{"formula": "Ru self-diffusion along the (21-31) twin boundary in hcp Ru", "xc": "DFT-PBEsol", "remark": "the same calculation in r2SCAN missed its lab check", "Ru vacancy migration energy along [-12-1-3] [eV]": 1.10, "migration barrier of the Ru vacancy (in the plane, perpendicular to [-12-1-3]) [eV]": 1.10, "Ru self-interstitial migration energy along [-12-1-3] [eV]": 0.61, "migration barrier of the Ru self-interstitial (in the plane, perpendicular to [-12-1-3]) [eV]": 0.61}